DFT results

vitreous Na2Si2O5, reaction Na-O + H2O → Na-OH + H-O of one molecule with one Na-O bond, at one 2.2 Å bond picked for a low transition state and for a low product, with the attacked Na bonded to 3 O, and the leaving O to 1 Si and 2 Na at angles of 87° and 145° to the bond, before the molecule comes by r2SCAN+rVV10 (remark: a learned potential made the glass) → Bader charge of the attacked Na 0.89 e, Bader charge of the leaving O -1.62 e